Li1 Sn1 Yb1 (P6_3/mmc) was studied in r²SCAN, where its K_0 equals 42 GPa.
As1 Ni1 Sc1 (F-43m) was studied in r²SCAN, where its K_0 equals 127 GPa.
Within r²SCAN, LaPtAs (P63/mmc) is found to have a K_0 of 110 GPa.
Within r2SCAN+rVV10, Bi1 C6 F3 (P-1) is found to have a K_0 of 95 GPa.
Within r2SCAN+rVV10, Rb2Se2 (P-62m) is found to have a K_0 of 17 GPa.
Within r²SCAN, LuAu2 (I4/mmm) is found to have a K_0 of 121 GPa.
Within r²SCAN, Zr2ZnGa2 (Fdd2) is found to have a K_0 of 121 GPa.
Within r²SCAN, molybdenum diarsenide (C2/m) is found to have a K_0 of 150 GPa.
C3 I1 Li1 (P3) was studied in r2SCAN+rVV10, where its K_0 equals 61 GPa.
Ga3 Ir2 La3 Pt1 (P-62m) was studied in r²SCAN, where its K_0 equals 105 GPa.
Ga1 Ni3 Ti2 (P-3m1) was studied in r²SCAN, where its K_0 equals 175 GPa.
B2 Ru4 Sn1 W3 (P4/mbm) was studied in GGA-PBE, where its K_0 equals 270 GPa.
In1 Nb6 Sn1 (F4_132) was studied in GGA-PBE, where its K_0 equals 159 GPa.
Within r²SCAN, Mg1 Si1 Zr1 (P4/nmm) is found to have a K_0 of 101 GPa.
Within r²SCAN, As2 Eu1 Zn2 (P-3m1) is found to have a K_0 of 63 GPa.
Within r²SCAN, B2 C2 Th1 (P4/mbm) is found to have a K_0 of 205 GPa.
Within r²SCAN, platinum cobaltate delafossite is found to have a K_0 of 264 GPa.
B2 F1 O3 Rb1 (P-3) was studied in r²SCAN, where its K_0 equals 51 GPa.
zinc titanium nitride (Pmc2_1) was studied in r²SCAN, where its K_0 equals 172 GPa.
Al2 B2 Ba1 O7 (C2) was studied in r²SCAN, where its K_0 equals 42 GPa.
Fe1 La1 Si1 (P4/nmm) was studied in r²SCAN, where its K_0 equals 63 GPa.
Cs1 Rb2 Se2 Tl1 (P2_1/m) was studied in r2SCAN+rVV10, where its K_0 equals 18 GPa.
Be1 Mg1 Si1 (Pnma) (spin-unpolarized) was studied in r²SCAN, where its K_0 equals 84 GPa.
Within r²SCAN, WOsB2 (Pmc21) is found to have a K_0 of 360 GPa.
Within r2SCAN+rVV10, B1 Be2 Cl2 Li1 O3 (C2) is found to have a K_0 of 50 GPa.
Within r²SCAN, Hf2 N3 Ta1 (P6_3/mmc) is found to have a K_0 of 305 GPa.
Within r2SCAN+U, FeAlO3 (R3c) is found to have a K_0 of 231 GPa.
In experiments on B2O3 (amorphous), the bulk modulus is 12.1 GPa (293 K). Within r2SCAN+rVV10, boron oxide (P6_3/m) is found to have a K_0 of 37 GPa.
Al2 O5 Sn1 (C2/c) was studied in r²SCAN, where its K_0 equals 230 GPa.
In experiments on SrCO3 (Pnma), the bulk modulus is 59 GPa (strontianite (aragonite type), single crystal, 298 K, adiabatic, aggregate from single-crystal stiffnesses, Brillouin spectroscopy). Within r²SCAN, aragonite-type strontium carbonate is found to have a K_0 of 65 GPa.
Hf1 Hg1 S2 (R-3m) was studied in r2SCAN+rVV10, where its K_0 equals 29 GPa.
Within GGA-PBE, Mg1 N1 Ti3 (Pm-3m) is found to have a K_0 of 140 GPa.